Q: What does HLE16 give for Cd₃Sr₂BaO₆ (C2)?
A: The effective mass of electrons is 0.47 m0.

Task: estimate the r2SCAN meta-GGA result for Al2Ti2O7 (C2/c) (+2.25% uniaxial strain along [001], other dimensions held).
Answer: effective mass of electrons 2.45 m0

Task: estimate the GGA-PBEsol result for SnTiCa₂O₆ (Fm3̄m) (remark: doubtful).
Answer: effective mass of electrons 2.07 m0

Task: estimate the GGA-PBEsol result for Sn₂ZnO₅ (C2/c) (at the lattice parameters of ZnGe₂O₅).
Answer: effective mass of electrons 0.29 m0

Task: estimate the r2SCAN+D3(BJ) result for C₆H₂B₂Cl₂Se₄ (P1̄).
Answer: effective mass of electrons 1.16 m0

Task: estimate the rVV10 result for C₁₈H₄F₄N₄O₄ (P1̄) (remark: doubtful).
Answer: effective mass of electrons 4.00 m0

Q: What does HSE06 hybrid DFT give for LiGe2P3 (Imm2)?
A: The effective mass of electrons is 0.23 m0.

Task: estimate the HSE06+D3 result for C4H6N4O3S2 (P-1) (at 1 GPa).
Answer: effective mass of electrons 2.59 m0

Q: What does TASK give for BSe (R3̄m) (3 GPa)?
A: The effective mass of electrons is 0.34 m0.

Task: estimate the revTPSS result for BaZrTi2O7 (C2).
Answer: effective mass of electrons 2.19 m0

Q: What does mBJ give for GaAl3BN5 (R3m)?
A: The effective mass of electrons is 0.45 m0.

Task: estimate the GGA-PBEsol result for scheelite-type ZrGeO₄ ((001) biaxial strain, ε = -1.5%).
Answer: effective mass of electrons 0.87 m0

Task: estimate the PBEsol+D3 result for MgHg2Zn3Te6 (Pmm2) (at 4 GPa).
Answer: effective mass of electrons 0.08 m0

Q: What does GAM give for C₂Cl₁₆Si₆ (P1̄) (4.5 GPa)?
A: The effective mass of electrons is 1.02 m0.

Task: estimate the GGA-PBEsol result for ZrPbS₃ (Pm3̄m) (remark: doubtful).
Answer: effective mass of electrons 0.24 m0

Q: What does BEEF-vdW give for SiO₂ (P2₁2₁2₁) ((010) biaxial strain, ε = -1%)?
A: The effective mass of electrons is 0.54 m0.
Experimentally, SiO2 (amorphous) has an electron mass of 0.5 m_e (film, tunnelling effective mass, thermally grown thin oxide, Fowler-Nordheim tunnelling).

Q: What does SOGGA give for Ta₂SrBa₂O₈ (R3̄m)?
A: The effective mass of electrons is 0.42 m0.

Task: estimate the AM05 result for WHfO₅ (C2/m) (ε_[001] = +0.5%, uniaxial) (remark: doubtful).
Answer: effective mass of electrons 1.29 m0

Task: estimate the DFT-LDA result for SrSbS₄ (P1̄) ((001) biaxial strain, ε = +3%).
Answer: effective mass of electrons 0.49 m0

Q: What does GGA-PBEsol give for SnO₂ (Fd3̄m) (+1.5% [110]/[001] shear strain)?
A: The effective mass of electrons is 0.32 m0.
Experiment gives unstrained SnO2 (rutile, P42/mnm) an electron mass of 0.24 m_e.

Task: estimate the HSE06 hybrid DFT result for Ac2O3 (P-3m1) (-2% biaxial strain in the (0001) plane).
Answer: effective mass of electrons 0.31 m0

Task: estimate the r2SCAN+D3(BJ) result for C₁₆H₈N₂ (P1̄) (1 GPa) (remark: doubtful: the cell isn't fully relaxed).
Answer: effective mass of electrons 1.87 m0

Q: What does GGA-PBEsol give for Mg4HgPbSe4Te2 (Cm)?
A: The effective mass of electrons is 0.21 m0.

Q: What does GGA-PBEsol give for alpha-alane (AlH₃)?
A: The effective mass of electrons is 0.32 m0.